DFT (r2SCAN) predicts that a neutral hafnium-site vacancy (site 3 of 3) in trigonal VHf3C2As2 (No. 156) (32-atom cell, from the pure elements) has a ΔE_f of 5.03 eV.
DFT (r2SCAN) predicts that a neutral germanium-on-scandium antisite defect (site 3 of 3) in triclinic Sc5GeSe5 (No. 2) (33-atom cell, from the pure elements) has a ΔE_f of 4.04 eV.
hybrid DFT (HSE06) gives a neutral tantalum-on-silicon antisite defect in orthorhombic WTaSi (No. 62) (24-atom cell, from the pure elements) (remark: doubtful: it includes the strain energy of another functional's geometry) a ΔE_f of 3.57 eV.
DFT (PBEsol) gives a neutral nickel-site vacancy in hexagonal Al3NiMg2 (No. 194) (36-atom cell, from the pure elements) a ΔE_f of 2.33 eV.
DFT-LDA predicts that a neutral Mn vacancy (site 2 of 2) in MgMn2P2O8F2 (P1) (30-atom cell, from the pure elements) (remark: doubtful: it includes the strain energy of another functional's geometry) has a ΔE_f of 6.12 eV.
BEEF-vdW predicts that a neutral gallium-on-germanium antisite defect (site 2 of 3) in tetragonal GaCu3La2Ge4 (No. 115) (30-atom cell, from the pure elements) (remark: doubtful: it includes the strain energy of another functional's geometry) has a ΔE_f of -0.10 eV.
r2SCAN+rVV10 predicts that a neutral H interstitial in KScSe2 (R-3m) (28-atom cell, from the pure elements) has a ΔE_f of 1.87 eV.
rVV10 gives a neutral selenium-on-platinum antisite defect (site 3 of 4) in trigonal Pt4TiSe8Te2 (No. 156) (45-atom cell, from the pure elements) a ΔE_f of 1.60 eV.
DFT (PBEsol) gives a neutral nickel-site vacancy in cubic NiIrY2 (No. 225) (32-atom cell, from the pure elements) a ΔE_f of 0.25 eV.
SevenNet-0 (machine-learned potential) predicts that a neutral antimony-on-indium antisite defect (3-fold site) in trigonal AlInNSb (No. 156) (32-atom cell, from the pure elements) has a ΔE_f of 0.89 eV.
hybrid DFT (HSE06) predicts that a neutral Ge vacancy (site 2 of 2) in LuGe2TaO8 (I-4) (24-atom cell, from the pure elements) has a ΔE_f of 11.07 eV.
r2SCAN+D3(BJ) gives a neutral platinum-on-magnesium antisite defect (site 1 of 2) in tetragonal AlPt5Mg4 (No. 123) (40-atom cell, from the pure elements) a ΔE_f of 1.68 eV.
DFT (PBEsol) gives a neutral silicon-site vacancy (3-fold site) in hexagonal Ru12Zr2Si7 (No. 174) (42-atom cell, from the pure elements) a ΔE_f of 2.51 eV.
r2SCAN+rVV10 gives a neutral copper-site vacancy (next to 8 Cu and 2 Ni) in triclinic Cu11NiLa (No. 2) (26-atom cell, from the pure elements) a ΔE_f of 1.31 eV.
PET-MAD-S 1.6 (machine-learned potential) predicts that a neutral platinum-on-aluminum antisite defect in tetragonal AlPtO4 (No. 109) (24-atom cell, from the pure elements) has a ΔE_f of 6.18 eV.
SevenNet-0 (machine-learned potential) predicts that a neutral nickel-site vacancy in tetragonal NiCo2Mo (No. 139) (32-atom cell, from the pure elements) (remark: doubtful: the cells may differ in a second way, such as a distortion that only some of them made, so their differences needn't come from the stated change) has a ΔE_f of 1.85 eV.